Calculated properties

## BaSr3Zr4O12 [P-42m]
r²SCAN results
effective mass of electrons: 0.67 m₀

## C6H8N8O8 [C2/m]
r²SCAN+D3(BJ) results
effective mass of electrons: 1.51 m₀

## B8P6SbAs [Amm2], -1.2% uniaxial strain along [001]
GFN1-xTB (tight binding) results
effective mass of electrons: 0.49 m₀

## CdRbK3P2 [R3m]
WC results
effective mass of electrons: 0.27 m₀

## CsBrF2 [R-3m], on the lattice of CsClF2
r²SCAN results
effective mass of electrons: 1.37 m₀

## Sc4Bi4Se8TeS3 [Pm]
rev-vdW-DF2 results
effective mass of electrons: 0.32 m₀

## ZnCd5MgTe7 [R3m], -2% uniaxial strain along [11-20]
PBEsol results
effective mass of electrons: 0.08 m₀

## CaSn2Te3 [P-3m1], -2% biaxial strain in the (0001) plane
LDA results
remark: doubtful
effective mass of electrons: 0.15 m₀